[r2SCAN] Mg2O4Ru in No. 91: net magnetic moment = 0.00 μB per atom
[r2SCAN] Co2SiSr in No. 166: net magnetic moment = 0.00 μB per atom
[r²SCAN+rVV10] Cs2PaSe3 in No. 12: net magnetic moment = 0.00 μB per atom
[r2SCAN] PdPtTi6 in No. 200: net magnetic moment = 0.12 μB per atom
[r2SCAN] CoGe3V12 in No. 47: net magnetic moment = 0.00 μB per atom
[r²SCAN+U] CsNpBr4 in Cmcm: net magnetic moment = 0.00 μB per atom
[r2SCAN] InLa5Mg4 in No. 123: net magnetic moment = 0.00 μB per atom
[r²SCAN+rVV10] TaTe2 in No. 187: net magnetic moment = 0.25 μB per atom
[r2SCAN] Ni2VGa in P4/mmm: net magnetic moment = 0.56 μB per atom
[r²SCAN+U] CrLuO3 in No. 62: net magnetic moment = 0.00 μB per atom
[r²SCAN+U] KRa2Ni2F9 in R3m: net magnetic moment = 0.00 μB per atom
[r²SCAN+U] Bi5Cu2O12 in No. 12: net magnetic moment = 0.26 μB per atom